Crystal  Symmetry  Case  Functional  Result
tantalum vanadium sulfide (TaVS₅)  Cmcm, No. 63  external pressure of 6 GPa  PBEsol  density of states N(E) averaged over approximately E_F ± 0.4 eV 0.509 states/eV per atom
MoPd2NiGe2  P-4m2  -1.6% biaxial strain in the (100) plane  r2SCAN  half-trace of the in-plane stress tensor (compression negative) -2.041 GPa
SnWTe4  P2/m  -  rev-vdW-DF2  softest optical mode frequency at q = 0 (negative if unstable) 36.23 cm^-1
lanthanum scandium aluminum oxide (La₂ScAlO₆)  P4/mmm, No. 123  -  LDA  lattice constant a 3.897 Å; lattice parameter c 7.664 Å; ρ_calc 6.359 g/cm³; mean nearest-neighbour (NN) spacing 2.053 Å; d_min(Al–first shell) 1.800 Å; longest Al–neighbour distance in the first coordination sphere 1.948 Å
niobium vanadium oxide (NbV₃O₈)  Cm, No. 8  -  PBE  theoretical E_g 0.00 eV
ruthenium nitride (Ru₄N₃)  I4/mmm, No. 139  same cell size and shape as Nb₄N₃  LDA  density of states N(E) averaged over approximately E_F ± 0.2 eV 1.417 states/eV per atom; largest atomic spin magnetic moment 0.000 μ_B
titanium zirconium sulfide (TiZrS₄)  P3m1, No. 156  ε_[112̄0] = -0.75%, uniaxial  PBE+D3(BJ)  cell volume per atom 20.3 Å³ per atom
Ca2ZrTiO4S2  I4mm  -  LDA  cell volume per atom 15.7 Å³ per atom